Simulation summary

Pr3Mg2Zn9 (space group Immm)
functional: r²SCAN+rVV10
remark: 4f moments left out
magnetic moment: 0.00 μB/atom

Sc8HfN6 (space group R-3), (0001) surface
functional: DFT (r2SCAN)
work function: 4.50 eV

SrSCl (space group Immm)
functional: a photodiode's simulation (drift-diffusion, with HSE06's gap and AMSET on r²SCAN's bands)
photodiode f_3dB: 0.27 GHz
product of 3 dB bandwidth and QE: 0.01 GHz
saturation photocurrent per unit area: 33.3 A/cm²
quantum efficiency η at λ = 355 nm: 3 %

CrAsSe3 (space group C2/m), temperature: 300, mass of: As, mass: 31.0
functional: Boltzmann equation in r²SCAN+rVV10, with As's mass set to 31
r²SCAN BTE mode-averaged phonon linewidth normalized by frequency at 300 K with mass substitution on one element: 1.11 %
relative coherence contribution to the lattice thermal conductivity at 300 K (BTE, r2SCAN, one element's mass changed): 2.36 %
four-phonon contribution to the total scattering rate of heat-carrying phonons at 300 K with one element's mass modified (BTE, r2SCAN): 4.2 %
Λ50 at 300 K (phonon BTE, r2SCAN, mass of one element changed): 63.7 nm

Pr4Co2Sn5 (space group C2/m), gap: HSE06, wavelength: 365, period: 100, width: 30, height: 150
functional: Meep, on r²SCAN
wire-grid PER at 365 nm: 30.2 dB
wire-grid polarizer transmittance at 365 nm: 65 %

MnFeCo2(1 1 0) slab (space group Fm-3m)
functional: DFT (r2SCAN)
work function: 4.71 eV

Pt2Al3 (space group P-3m1)
functional: DFT (r2SCAN)
transport spin polarization (negative if minority spins dominate): 0.00 %
smallest unscreened plasma frequency for any polarisation direction: 4.29 eV
ωp (maximum over directions): 6.06 eV
electron mean free path–resistivity product λρ_0: 17.3 10⁻¹⁶ Ω m²
best-axis resistivity scaling figure of merit ρ0 × λ: 14.4 10⁻¹⁶ Ω m²
ρλ along the worst axis: 28.8 10⁻¹⁶ Ω m²

BaAg2F4(2 1 1) slab (space group I41/a)
functional: DFT (r2SCAN)
surface energy per unit area: 0.39 J m⁻²

LiRh2Sb (space group Fm-3m)
functional: r²SCAN+rVV10
density ρ: 9.72 g/cm³
decomposition energy (negative if stable): -102 meV per atom
E_coh: 4.63 eV per atom
DOS at the Fermi level: 0.41 per eV per atom

Bi2Sn4Se7 (space group C2/m)
functional: r²SCAN+rVV10, at 300 K with vibrations
vibrationally corrected r²SCAN volume at 300 K: 28.99 Å³ per atom

Ba2Mn2Sb2O (space group P63/mmc)
functional: r²SCAN+rVV10
maximum local magnetic moment: 3.67 μB
magnetisation μ0M: 0.00 T
ferromagnetic stabilization energy relative to the lowest competing magnetic order: -109 meV per magnetic atom

Ca2PbSiN4 (space group I-42m)
functional: DFT (r2SCAN)
mean atomic volume: 15.1 Å³ per atom